| Compound | Space group | Case | Functional | Remark | Result |
|---|---|---|---|---|---|
| Ni₇Li₃Cu₂ | Pmm2, orthorhombic | - | PBEsol | - | density of states N(E) averaged over approximately EF ± 0.4 eV 1.012 states/eV per atom; spin polarization ratio near the Fermi energy -32.10 %; maximum local spin moment 0.434 μB; excess enthalpy over a mechanical mixture of Pmm2 Ni₇Cu₅ and Pmm2 Ni₇Li₅ -22.26 meV per atom |
| CaCo2Si2 | I4/mmm | (100) surface, 5.8 Å film | HSE06 | doubtful: it includes the strain energy of another functional's geometry | surface energy per unit area 2.04 J/m^2 |